formula  space group  system  theory  result
Co<sub>2</sub>Al<sub>5</sub>  #194  neutral cobalt vacancy (VCo) (6-fold site), calculated in a cell of 28 atoms  r2SCAN  DOS near E<sub>F</sub> (about ±0.4 eV) 0.260 states/eV per atom
WNi<sub>4</sub>  #12  -  SG4  DOS near E<sub>F</sub> (about ±0.4 eV) 1.017 states/eV per atom
CaPdNi<sub>2</sub>  #166  -  PBEsol  DOS near E<sub>F</sub> (about ±0.4 eV) 0.968 states/eV per atom; near-E<sub>F</sub> spin polarization -25.86 %; maximum spin magnetic moment on a single atom 0.356 μ_B
Hf<sub>3</sub>Ir<sub>5</sub>  #55  -  HSE06  DOS near E<sub>F</sub> (about ±0.4 eV) 0.275 states/eV per atom
Sc<sub>3</sub>ZrO<sub>6</sub>  #11  neutral scandium vacancy (VSc) (site 1 of 3), calculated in a cell of 40 atoms  TM  DOS near E<sub>F</sub> (about ±0.4 eV) 0.059 states/eV per atom
KNa<sub>2</sub>NiO<sub>2</sub>  #139  tin replacing nickel (SnNi), sublattice concentration 1/5  PBEsol  DOS near E<sub>F</sub> (about ±0.4 eV) 0.417 states/eV per atom; near-E<sub>F</sub> spin polarization -79.43 %; maximum spin magnetic moment on a single atom 0.806 μ_B
FeCo<sub>2</sub>NiSe<sub>6</sub>  #146  -  HSE06  DOS near E<sub>F</sub> (about ±0.4 eV) 0.316 states/eV per atom
MgLa<sub>2</sub>Zn<sub>3</sub>In<sub>4</sub>  #21  -  HISS  DOS near E<sub>F</sub> (about ±0.4 eV) 0.270 states/eV per atom
VNiGa  #187  -  HSE06  DOS near E<sub>F</sub> (about ±0.4 eV) 0.541 states/eV per atom
NiCu<sub>2</sub>Al<sub>2</sub>  #166  cobalt replacing nickel (CoNi), sublattice concentration 1/7  r²SCAN+rVV10  DOS near E<sub>F</sub> (about ±0.4 eV) 0.491 states/eV per atom; near-E<sub>F</sub> spin polarization -29.14 %; total magnetization of the cell 4.716 μ_B; maximum spin magnetic moment on a single atom 2.040 μ_B
Ni<sub>3</sub>CuAl<sub>6</sub>  #156  gold replacing copper (AuCu), sublattice concentration 1/4  HSE12s  DOS near E<sub>F</sub> (about ±0.4 eV) 0.180 states/eV per atom
TiAuAl  #107  lead replacing aluminum (PbAl), sublattice concentration 1/9  OFR2  DOS near E<sub>F</sub> (about ±0.4 eV) 0.584 states/eV per atom
Ba2Mg3Si4  P-1  -  r2SCAN  DOS near E<sub>F</sub> (about ±0.4 eV) 0.252 states/eV per atom
CaLa<sub>4</sub>Se<sub>5</sub>  #87  neutral calcium self-interstitial (Ca<sub>i</sub>), calculated in a cell of 30 atoms  HSE06  DOS near E<sub>F</sub> (about ±0.4 eV) 0.420 states/eV per atom
Sc<sub>4</sub>NiIn<sub>3</sub>  #123  -  r2SCAN  DOS near E<sub>F</sub> (about ±0.4 eV) 0.531 states/eV per atom; near-E<sub>F</sub> spin polarization 21.69 %; maximum spin magnetic moment on a single atom 0.434 μ_B
Mn<sub>2</sub>Co<sub>5</sub>Ni  #65  iron replacing manganese (FeMn), sublattice concentration 1/8  r2SCAN  DOS near E<sub>F</sub> (about ±0.4 eV) 0.902 states/eV per atom; near-E<sub>F</sub> spin polarization -30.29 %; total magnetization of the cell 60.4 μ_B; maximum spin magnetic moment on a single atom 3.169 μ_B